Computed values

With r2SCAN+SOC, we obtain for a (11-20) slab of AlGa3N2P2 in R3m (3.5 Å film) (remark: doubtful: it includes the strain energy of another functional's geometry) a surface formation energy of 0.46 J m⁻². With HSE, we obtain for a (100) slab of CuLa3 in Imm2 (9.0 Å film) (remark: doubtful: it includes the strain energy of another functional's geometry) a surface formation energy of 0.84 J m⁻². With HSE, we obtain for a (001) slab of VTi4N4 in I4/m (8.4 Å film) (remark: doubtful: it includes the strain energy of another functional's geometry) a surface formation energy of 1.66 J m⁻². Calculations on a (110) slab of ZnFe8 in I4/mmm (11.9 Å film) with HISS (remark: doubtful: it includes the strain energy of another functional's geometry) yield a surface formation energy of 1.92 J m⁻². With r²SCAN, we obtain for a (10-10) slab of Al3TiHf2 in P6_3/mmc (4.6 Å film) a surface formation energy of 1.78 J m⁻². With MACE-MPA-0+D3(BJ) (machine-learned potential), we obtain for a (100) slab of Sn4AuRb3 in Pmmn (10.6 Å film) a surface formation energy of 0.34 J m⁻². With HSE, we obtain for a (100) slab of FeScSi in I4/mmm (7.7 Å film) (remark: doubtful: it includes the strain energy of another functional's geometry) a surface formation energy of 1.50 J m⁻². With PET-MAD-S 1.6 (machine-learned potential), we obtain for the (11-20) surface of MoAs in P-6m2 (8.3 Å film) a surface formation energy of 1.90 J m⁻². With GGA-PBEsol, we obtain for a (100) slab of In3Ag8 in C2/m (13.5 Å film) a surface formation energy of 1.09 J m⁻². Calculations on a (110) slab of AlCo2Mo in P4/mmm (7.6 Å film) with EAM (force field) yield a surface formation energy of 1.74 J m⁻². Calculations on the (11-20) surface of KScO2 in P63/mmc (4.8 Å film) with HSE yield a surface formation energy of 1.16 J m⁻². Calculations on a (100) slab of RuSrPF in P4/nmm (14.0 Å film) with SG4 (remark: doubtful: it includes the strain energy of another functional's geometry) yield a surface formation energy of 1.33 J m⁻². Calculations on the (110) surface of RhCu4Zn5 in P4/mmm (4.2 Å film) with GGA-PBEsol yield a surface formation energy of 1.43 J m⁻². With r²SCAN, we obtain for a (11-20) slab of Cd3Mg2S4Se in R3m (6.2 Å film) a surface formation energy of 0.54 J m⁻². With PET-MAD-S 1.6 (machine-learned potential), we obtain for the (100) surface of In4S3Se3 in C2 (9.8 Å film) a surface formation energy of 0.36 J m⁻². Calculations on the (100) surface of SrCoRuGe2 in I-4m2 (4.1 Å film) with PBEsol+SOC (remark: doubtful: it includes the strain energy of another functional's geometry) yield a surface formation energy of 1.54 J m⁻². With HSE, we obtain for a (100) slab of AuRh2Zr2 in P4/mbm (7.3 Å film) (remark: doubtful: it includes the strain energy of another functional's geometry) a surface formation energy of 1.92 J m⁻². Calculations on the (110) surface of TiVRhGa in F-43m (6.5 Å film) with r2SCAN+D3(BJ)-ATM yield a surface formation energy of 2.45 J m⁻². With GGA-PBEsol, we obtain for a (010) slab of GaK in Pnma (8.9 Å film) a surface formation energy of 0.48 J m⁻². With r²SCAN, we obtain for a (11-20) slab of CuCo5 in P-6m2 (7.4 Å film) a surface formation energy of 2.36 J m⁻². Calculations on a (100) slab of La3Si2C2 in I4/mmm (3.8 Å film) with PET-OMat-S (machine-learned potential) yield a surface formation energy of 0.82 J m⁻². Calculations on a (010) slab of CuBSSe in Cc (14.4 Å film) with BEEF-vdW (remark: doubtful: it includes the strain energy of another functional's geometry) yield a surface formation energy of 0.27 J m⁻². Calculations on a (110) slab of Ag3Y2Ba in P4/mmm (5.2 Å film) with r²SCAN yield a surface formation energy of 0.80 J m⁻². With GGA-PBEsol, we obtain for the (11-20) surface of MgBiO3 in R-3 (8.4 Å film) a surface formation energy of 0.88 J m⁻².